Task: estimate the DFT-r2SCAN result for GaMg15 [P-6m2].
Answer: 4s-projected local density of states at the Fermi level per eV per gallium atom 0.072 and 4p-projected local density of states at the Fermi level per eV per gallium atom 0.52

Q: What does DFT-r2SCAN give for AuNi [P4/nmm]?
A: The 3d-projected local density of states at the Fermi level per eV per nickel atom is 0.98 and the 5d-projected local density of states at the Fermi level per eV per gold atom is 0.11.